DFT results

Calculations on wurtzite AlN with Mg on 16.7% of the cation sites and Si on 16.7% of the cation sites ((0001) film at +3% biaxial strain, one quasi-random Al32Mg8Si8N48 cell) with r2SCAN+rVV10 yield a density of 3.104 g/cm³, an effective polar phonon frequency (perpendicular to c) of 598 cm-1 and an effective polar phonon frequency (along c) of 570 cm-1. With RPBE//PBE0-D3(BJ), we obtain for the gas-phase reaction Rh(acac)(cod) → Rh(cod) + acac (acac: acetylacetonate, cod: 1,5-cyclooctadiene) (remark: not checked against measurements) a reaction enthalpy at 298 K of 347.5 kJ/mol. Calculations on one Au atom on free-standing monolayer 1H-WS2 with a vacancy of one W and three of its S neighbours (cut from the upper face) (where it lands from above, in a periodic sheet of 77 atoms) with r2SCAN+rVV10 yield a highest filled level relative to the vacuum (on the atom's side) of -5.42 eV and a lowest empty level relative to the vacuum (on the atom's side) of -5.08 eV. Calculations on C migration by the interstitial mechanism in Ta [Im-3m] with r2SCAN + harmonic transition-state theory (remark: this method missed its lab check on diffusivities) yield a log10 of the diffusivity in m²/s (100 °C) of -27.4, a log10 of the diffusivity in m²/s (400 °C) of -18.1, a log10 of the diffusivity in m²/s (800 °C) of -13.8, an activation energy of diffusion (Arrhenius slope at 400 °C) of 1.54 eV and a log10 of the diffusion prefactor D0 in m²/s (400 °C) of -6.5.